GW (G0W0@r2SCAN) gives indium monoiodide (InI) [Cmcm] (start: r²SCAN) a theoretical band gap of 1.88 eV.